First-principles data

Calculations on Pca2₁ HfO2 (polar-phase (001) in-plane lattice, ε_∥ = -2%, this phase in its lowest-energy epitaxial orientation) with r²SCAN+rVV10 yield a mean Hf charge state from Bader partitioning, positive for electron loss of 2.73 e and a mean O charge state from Bader partitioning, positive for electron loss of -1.36 e.

Calculations on a potassium-for-zirconium substitution in monoclinic ZrO2 with DD-RSH-CAM yield a trap level E_t − E_v (0/-) of 2.14 eV, a trap depth E_c − E_t (0/-) of 4.14 eV, a trap level E_t − E_v (-/3-) of 2.38 eV and a trap depth E_c − E_t (-/3-) of 3.91 eV.